At the N12-SX level, LaH₂I [P3̄m1] shows a calculated bandgap energy of 2.99 eV.
According to r2SCAN+D3(BJ), BeCd₄SSe₄ [R3m] has a calculated bandgap energy of 1.31 eV.
According to HSE06, AuCoO₂ [P6₃/mmc] has a calculated bandgap energy of 1.44 eV.
At the HSE06 level, Sn₂PtSe₆ [P3̄1m] shows a calculated bandgap energy of 1.51 eV.
At the HSE06 level, a (110)-oriented PdNiCu surface [I4mm] (thickness t = 3.7 Å) shows a calculated bandgap energy of 0.00 eV.
At the HSE06 level, a (100)-oriented Sr₂Sb surface [I4/mmm] (thickness t = 4.9 Å) shows a calculated bandgap energy of 0.33 eV.
According to r2SCAN+rVV10, CdO [Pm-3n] has a calculated bandgap energy of 0.48 eV. In experiments on CdO (Fm-3m), the optical gap is 2.5 eV (direct).
According to HSE06, MoW₇N₈ [Imm2] has a calculated bandgap energy of 0.00 eV.
At the TM level, Ga [Cmcm] shows a calculated bandgap energy of 0.00 eV. Measurements on Ga (phase not stated) find a band gap of 0 eV (a metal, no gap).
According to HSE06, the (10-11) surface of La2Pd6In [P-3m1] (3.9 Å film) has a calculated bandgap energy of 0.00 eV.
According to PBEsol, a (100) thin film of CaZnGa₃ (about 8 Å thick, with strontium in place of the outermost calcium) has a calculated bandgap energy of 0.00 eV.
At the r2SCAN+SOC level, vacancy-ordered double perovskite Cs₂SnBr₆ [Fm3̄m] shows a calculated bandgap energy of 1.60 eV.
According to HISS, a (101̄0)-oriented InSbTe₂ surface [R3̄m] (thickness t = 7.7 Å) has a calculated bandgap energy of 0.64 eV.
According to TM, SrCaAu3Ag [C2] has a calculated bandgap energy of 0.00 eV.
At the HSEsol level, the (11-20) surface of CoPdNi4 [P3m1] (3.8 Å film) shows a calculated bandgap energy of 0.00 eV.
At the r2SCAN level, a (010)-oriented BaAg₂VS₄ surface [I222] (thickness t = 7.0 Å) shows a calculated bandgap energy of 0.40 eV.